Computed values

rev-vdW-DF2 gives the surface reaction Mo(C$_{6}$H$_{6}$)(CO)$_{3}$* + O* ⟶ Mo(C$_{6}$H$_{6}$)(CO)$_{2}$* + CO$_{2}$* on the Mo(110) slab a breaking Mo-C bond distance at the TS of 3.55 Å, a transition-state C–O distance for the bond being formed of 1.75 Å, a magnitude of the imaginary vibrational wavenumber at the saddle point, slab kept rigid of 514 cm^-1, a net Bader charge on the adsorbate in the activated complex of -3.49 e and a change in forward activation energy on including zero-point energy of -0.04 eV.